First-principles data

At the r²SCAN+D3(BJ)-ATM level, Na9TaV2Te12 (P3m1, trigonal) (remark: doubtful: the cell and its end members may not have kept one structure) shows an energy relative to the composition-weighted average of Na3VTe4 and Na3TaTe4 in their I-43m forms of 0.969 meV atom⁻¹. At the B1WC level, Na9Ta2VTe12 (P3m1, trigonal) (remark: doubtful: it includes the strain energy of another functional's geometry) shows an energy relative to the composition-weighted average of Na3VTe4 and Na3TaTe4 in their I-43m forms of 0.898 meV atom⁻¹.